Simulation summary

[harmonic transition-state theory on RPBE//rev-vdW-DF2] the reaction ring-C5* → CCCCC* on Ir(211), ring-C5: a ring of bare carbon atoms: log10 of the forward rate constant in s⁻¹ (200 °C) = 6.7, log10 of the forward rate constant in s⁻¹ (300 °C) = 7.9, log10 of the forward rate constant in s⁻¹ (400 °C) = 8.8, log10 of the backward rate constant in s⁻¹ (300 °C) = -8.0